ordinary In–O bond in the vicinity of the interface of amorphous HfO$_2$ on amorphous In$_3$GaZn$_2$O$_8$ (2.3 Å into the amorphous In3GaZn2O8 from interface 1, total charge 0, reaction: among the atoms of In-O + HF, a step that breaks O-H and forms O-H) was studied in r²SCAN + transition-state theory with a kT/h prefactor (remark: one path at one site in one model; a more direct path may be much lower; not checked against measurements), where its log10 of the zero-point-corrected forward rate per second (at 125 °C) equals -5.6, its log10 of the zero-point-corrected forward rate per second (at 400 °C) equals 2.2, its log10 of the zero-point-corrected reverse rate per second (at 125 °C) equals -0.4 and its log10 of the zero-point-corrected reverse rate per second (at 400 °C) equals 5.3.
a Si dangling bond (backed by three Si) near the interface of HfO2/SiO2 on Si(001) (model 2) (0.6 Å into the Si from interface 1, the upper (001) face of Si against SiO2, total charge 0, reaction: Si• + H2 → Si-H + H) was studied in r²SCAN + transition-state theory with a kT/h prefactor (remark: one path at one site in one model; the same calculation in HSE06 missed its lab check), where its log10 of the zero-point-corrected forward rate per second (at 125 °C) equals -0.4 and its log10 of the zero-point-corrected forward rate per second (at 400 °C) equals 5.3.
a Ga dangling bond (backed by three N) near the interface of Si3N4 on the polar faces of GaN (0.6 Å into the GaN from interface 1, the Ga face, (0001), of GaN against Si3N4, total charge 0, reaction: Ga-H + H′2 → Ga-H′ + HH′) was studied in r²SCAN + transition-state theory with a kT/h prefactor (remark: one path at one site in one model; not checked against measurements), where its log10 of the zero-point-corrected forward rate per second (at 125 °C) equals -1.1, its log10 of the zero-point-corrected forward rate per second (at 400 °C) equals 4.9, its log10 of the zero-point-corrected reverse rate per second (at 125 °C) equals -1.1 and its log10 of the zero-point-corrected reverse rate per second (at 400 °C) equals 4.9.
Within RPBE + transition-state theory with a kT/h prefactor, a Ga dangling bond back-bonded to three N atoms near the interface of SiO$_2$ on the polar faces of GaN (0.7 Å into the GaN from interface 1, the Ga face, (0001), of GaN against SiO2, total charge 0, reaction: Ga-H + HF → Ga-F + H2) (remark: one path at one site in one model; the H2 is bound to the site; an end point may not be fully relaxed; more than one step, with one saddle converged; not checked against measurements) is found to have a log10 of the zero-point-corrected forward rate per second (at 125 °C) of 8.9 and a log10 of the zero-point-corrected forward rate per second (at 400 °C) of 10.8.
an O vacancy near the interface of orthorhombic Hf$_{0.5}$Zr$_{0.5}$O$_2$(100) on amorphous SiO$_2$ (0.3 Å into the orthorhombic Hf0.5Zr0.5O2 from interface 1, total charge 0, reaction: the O vacancy + H2 → 2 H on its cations) was studied in HSE06 + transition-state theory with a kT/h prefactor (remark: one path at one site in one model; the bonds that change differ from those named; the reactants have a lower arrangement; not checked against measurements), where its log10 of the zero-point-corrected forward rate per second (at 125 °C) equals 1.9 and its log10 of the zero-point-corrected forward rate per second (at 400 °C) equals 6.6.
near-interface oxygen vacancy in a-SiO$_2$/a-InGaZnO$_4$ (0.8 Å into the amorphous InGaZnO4 from interface 1, total charge 0, reaction: among the atoms of the O vacancy + H2, a step that breaks Ga-H, In-O, In-O, In-Si and O-H and forms Ga-H, In-O, In-O and Si-H) was studied in r²SCAN + transition-state theory with a kT/h prefactor (remark: one path at one site in one model; a more direct path may be much lower; not checked against measurements), where its log10 of the zero-point-corrected forward rate per second (at 125 °C) equals -2.7, its log10 of the zero-point-corrected forward rate per second (at 400 °C) equals 3.9, its log10 of the zero-point-corrected reverse rate per second (at 125 °C) equals -7.1 and its log10 of the zero-point-corrected reverse rate per second (at 400 °C) equals 1.3.
an O vacancy near the a-SiO$_2$/monolayer-MoS$_2$ interface (2.5 Å into the amorphous SiO2 from interface 1, total charge 0, reaction: Si-Si + H2 → Si-H + H-Si) was studied in r²SCAN+rVV10 + transition-state theory with a kT/h prefactor (remark: one path at one site in one model; not checked against measurements), where its log10 of the zero-point-corrected forward rate per second (at 125 °C) equals -11.7, its log10 of the zero-point-corrected forward rate per second (at 400 °C) equals -1.4, its log10 of the zero-point-corrected reverse rate per second (at 125 °C) equals -29.7 and its log10 of the zero-point-corrected reverse rate per second (at 400 °C) equals -12.1.
Within HSE06 + transition-state theory with a kT/h prefactor, near-interface oxygen vacancy in a-Al$_2$O$_3$/a-InGaZn$_4$O$_7$ (0.2 Å into the amorphous Al2O3 from interface 1, total charge 0, reaction: the O vacancy + H2 → 2 H on its cations) (remark: one path at one site in one model; not checked against measurements) is found to have a log10 of the zero-point-corrected forward rate per second (at 125 °C) of 5.8, a log10 of the zero-point-corrected forward rate per second (at 400 °C) of 8.9, a log10 of the zero-point-corrected reverse rate per second (at 125 °C) of -5.2 and a log10 of the zero-point-corrected reverse rate per second (at 400 °C) of 2.4.
a regular O atom near the interface of amorphous HfO2 on amorphous In2O3 (4.2 Å into the amorphous In2O3 from interface 2, total charge +1, reaction: O-H → H on another O, sought towards the channel's middle) was studied in HSE06 + transition-state theory with a kT/h prefactor (remark: one path at one site in one model; an end point may not be fully relaxed; may include a change elsewhere in the stack; the reactants have a lower arrangement; not checked against measurements), where its log10 of the zero-point-corrected forward rate per second (at 125 °C) equals 9.2 and its log10 of the zero-point-corrected forward rate per second (at 400 °C) equals 10.9.
Within HSE06 + transition-state theory with a kT/h prefactor, a Si dangling bond (backed by two Si and one Ge, a model of the Pb1 centre) near the interface of SiO2 on Si0.5Ge0.5(001) strained to Si (1.0 Å into the Si0.5Ge0.5 from interface 1, total charge +1, reaction: Si-H + H on an anion → bare Si + H2) (remark: one path at one site in one model; the reactants have a lower arrangement; this method missed its lab check) is found to have a log10 of the zero-point-corrected forward rate per second (at 125 °C) of 10.4 and a log10 of the zero-point-corrected forward rate per second (at 400 °C) of 11.7.
an O vacancy near the interface of SiO$_2$-on-Si(001) (structure model 2) (5.0 Å into the amorphous SiO2 from interface 1, total charge 0, reaction: Si-Si + H2O → Si-OH + H-Si) was studied in r²SCAN+rVV10 + transition-state theory with a kT/h prefactor (remark: one path at one site in one model; may include a change elsewhere in the stack; not checked against measurements), where its log10 of the zero-point-corrected forward rate per second (at 125 °C) equals -3.4, its log10 of the zero-point-corrected forward rate per second (at 400 °C) equals 3.5, its log10 of the zero-point-corrected reverse rate per second (at 125 °C) equals -24.6 and its log10 of the zero-point-corrected reverse rate per second (at 400 °C) equals -9.0.
A Si dangling bond (backed by three Si, a centre of the Pb family) near the interface of SiO2 on Si0.75Ge0.25(110) strained to Si (0.9 Å into the Si0.75Ge0.25 from interface 1, total charge 0, reaction: Si• + H2 → Si-H + H) was studied in r²SCAN + transition-state theory with a kT/h prefactor (remark: one path at one site in one model; the released atom ends up bonded, not free; the reactants have a lower arrangement; the same calculation in HSE06 missed its lab check), where its log10 of the zero-point-corrected forward rate per second (at 125 °C) equals 3.8 and its log10 of the zero-point-corrected forward rate per second (at 400 °C) equals 7.7.
near-interface Si dangling bond (back bonds: 2 N, 1 O) in Si$_4$O$_5$N$_2$ on Si(001) (4.1 Å into the amorphous Si4O5N2 from interface 1, total charge 0, reaction: Si-Cl + H2O → Si-OH + HCl) was studied in HSE06 + transition-state theory with a kT/h prefactor (remark: one path at one site in one model; an end point may not be fully relaxed; the path dips below its start; not checked against measurements), where its log10 of the zero-point-corrected forward rate per second (at 125 °C) equals 4.2 and its log10 of the zero-point-corrected forward rate per second (at 400 °C) equals 8.0.
an O vacancy near the interface between amorphous Al$_2$O$_3$ and bixbyite In$_2$O$_3$(001), Al$_2$O$_3$ on top (4.8 Å into the bixbyite In2O3 from interface 2, total charge 0, reaction: the O vacancy + H2 → 2 H on its cations) was studied in r²SCAN+rVV10 + transition-state theory with a kT/h prefactor (remark: one path at one site in one model; not checked against measurements), where its log10 of the zero-point-corrected forward rate per second (at 125 °C) equals 6.8, its log10 of the zero-point-corrected forward rate per second (at 400 °C) equals 9.5, its log10 of the zero-point-corrected reverse rate per second (at 125 °C) equals -3.8 and its log10 of the zero-point-corrected reverse rate per second (at 400 °C) equals 3.2.
a silicon dangling bond back-bonded to three carbon atoms near the interface of SiO$_2$ with the (11$\bar{2}$0) face of 4H-SiC (0.8 Å into the 4H-SiC from interface 1, total charge 0, reaction: Si• + H2 → Si-H + H) was studied in r²SCAN+rVV10 + transition-state theory with a kT/h prefactor (remark: one path at one site in one model; the same calculation in HSE06 missed its lab check), where its log10 of the zero-point-corrected forward rate per second (at 125 °C) equals 6.1 and its log10 of the zero-point-corrected forward rate per second (at 400 °C) equals 9.1.
ordinary Ga–O bond in the vicinity of the interface of amorphous Al$_2$O$_3$ on amorphous In$_3$GaZn$_2$O$_8$ (0.4 Å into the amorphous Al2O3 from interface 1, total charge 0, reaction: Ga-O + H2O → Ga-OH + H-O) was studied in r²SCAN+rVV10 + transition-state theory with a kT/h prefactor (remark: one path at one site in one model; may include a change elsewhere in the stack; not checked against measurements), where its log10 of the zero-point-corrected forward rate per second (at 125 °C) equals 2.5 and its log10 of the zero-point-corrected forward rate per second (at 400 °C) equals 7.0.
a near-interface Ge dangling-bond defect backed by one Ge and two Si at SiO$_2$ on relaxed Si$_{0.25}$Ge$_{0.75}$(001) (0.9 Å into the Si0.25Ge0.75 from interface 1, total charge +1, reaction: Ge-H + H in a bond of the channel → bare Ge + H2) was studied in HSE06 + transition-state theory with a kT/h prefactor (remark: one path at one site in one model; this method missed its lab check), where its log10 of the zero-point-corrected forward rate per second (at 125 °C) equals 0.5, its log10 of the zero-point-corrected forward rate per second (at 400 °C) equals 5.8, its log10 of the zero-point-corrected reverse rate per second (at 125 °C) equals 8.4 and its log10 of the zero-point-corrected reverse rate per second (at 400 °C) equals 10.5.
near-interface oxygen vacancy in a-HfO$_2$/a-InGaZnO$_4$ (0.7 Å into the amorphous HfO2 from interface 2, total charge +2, reaction: H in the O vacancy + H on a nearby anion → the vacancy + H2) was studied in HISS + transition-state theory with a kT/h prefactor (remark: one path at one site in one model; the reactants have a lower arrangement; not checked against measurements), where its log10 of the zero-point-corrected forward rate per second (at 125 °C) equals 7.7 and its log10 of the zero-point-corrected forward rate per second (at 400 °C) equals 10.1.
near-interface oxygen vacancy in a-HfO$_2$/a-InGaZn$_4$O$_7$ (2.7 Å into the amorphous InGaZn4O7 from interface 1, total charge +2, reaction: H in the O vacancy + H on a nearby anion → the vacancy + H2) was studied in HISS + transition-state theory with a kT/h prefactor (remark: one path at one site in one model; not checked against measurements), where its log10 of the zero-point-corrected forward rate per second (at 125 °C) equals 5.1, its log10 of the zero-point-corrected forward rate per second (at 400 °C) equals 8.5, its log10 of the zero-point-corrected reverse rate per second (at 125 °C) equals 10.4 and its log10 of the zero-point-corrected reverse rate per second (at 400 °C) equals 11.7.
Within HSE06 + transition-state theory with a kT/h prefactor, an O vacancy near the interface of amorphous HfO2 on amorphous InGa3Zn2O8 (0.7 Å into the amorphous InGa3Zn2O8 from interface 1, total charge +1, reaction: H in the O vacancy → the vacancy + H on a nearby anion) (remark: one path at one site in one model; not checked against measurements) is found to have a log10 of the zero-point-corrected forward rate per second (at 125 °C) of 3.1, a log10 of the zero-point-corrected forward rate per second (at 400 °C) of 7.4, a log10 of the zero-point-corrected reverse rate per second (at 125 °C) of 0.2 and a log10 of the zero-point-corrected reverse rate per second (at 400 °C) of 5.7.
Within HSE06 + transition-state theory with a kT/h prefactor, an O vacancy near the interface of monoclinic HfO2(001) on amorphous SiO2 (6.0 Å into the amorphous SiO2 from interface 1, total charge +1, reaction: Si-H-Si → Si-Si + H on a nearby anion) (remark: one path at one site in one model; not checked against measurements) is found to have a log10 of the zero-point-corrected forward rate per second (at 125 °C) of -11.3, a log10 of the zero-point-corrected forward rate per second (at 400 °C) of -1.2, a log10 of the zero-point-corrected reverse rate per second (at 125 °C) of -3.3 and a log10 of the zero-point-corrected reverse rate per second (at 400 °C) of 3.6.
a gallium dangling bond back-bonded to three arsenic atoms near the interface of HfO$_2$ with the (110) surface of GaAs (1.0 Å into the GaAs from interface 2, the lower (110) face of GaAs against HfO2, total charge 0, reaction: Ga• + H2 → Ga-H + H) was studied in HSE06 + transition-state theory with a kT/h prefactor (remark: one path at one site in one model; the released atom ends up bonded, not free; not checked against measurements), where its log10 of the zero-point-corrected forward rate per second (at 125 °C) equals 6.8, its log10 of the zero-point-corrected forward rate per second (at 400 °C) equals 9.6, its log10 of the zero-point-corrected reverse rate per second (at 125 °C) equals 6.1 and its log10 of the zero-point-corrected reverse rate per second (at 400 °C) equals 9.1.
Within HISS + transition-state theory with a kT/h prefactor, an N vacancy near the interface of Al2O3 on GaN(0001) (4.1 Å into the GaN from interface 1, the Ga face, (0001), of GaN against Al2O3, total charge +2, reaction: H in the N vacancy → the vacancy + H on a nearby anion) (remark: one path at one site in one model; not checked against measurements) is found to have a log10 of the zero-point-corrected forward rate per second (at 125 °C) of -20.0 and a log10 of the zero-point-corrected forward rate per second (at 400 °C) of -6.3.
an N dangling bond (backed by two Si) near the interface of Si3N4 on the polar faces of Al0.25Ga0.75N (1.8 Å into the amorphous Si3N4 from interface 2, the N face, (000-1), of Al0.25Ga0.75N against Si3N4, total charge 0, reaction: among the atoms of N• + H2, a step that breaks N-H and N-H and forms N-Si, N-H and Si-H) was studied in r²SCAN+rVV10 + transition-state theory with a kT/h prefactor (remark: one path at one site in one model; a more direct path may be much lower; not checked against measurements), where its log10 of the zero-point-corrected forward rate per second (at 125 °C) equals -12.0 and its log10 of the zero-point-corrected forward rate per second (at 400 °C) equals -1.6.